Compound  Symmetry  Theory  Remark  Result
CsPuRuO6  P-1, #2  DFT-HSE06  -  theoretical smallest direct gap 1.76 eV
Sc2Ni2Ga  Cmmm, #65  DFT-r2SCAN  -  σ_abs/V for a small spherical nanoparticle in water at λ = 400–700 nm 17 μm²/μm³; σ_abs/V for a small spherical nanoparticle in water at λ = 700–1350 nm 5.4 μm²/μm³
Pr2Ta3O8Se2  Pnnm, #58  DFT-r2SCAN  -  formation energy -3.00 eV/atom
Ni2Zn2Ge  P-3m1, #164  DFT-r2SCAN  metallic, and in good metals electrons carry most of the heat  electronic thermal conductivity from the Wiedemann–Franz law at 300 K 78 W/mK; Pugh's ratio B/G 2.26; vl 5.28 km/s; transverse wave speed cT 2.79 km/s; mean sound speed 3.11 km/s; TD 390 K; minimum lattice thermal conductivity 1.1 W/mK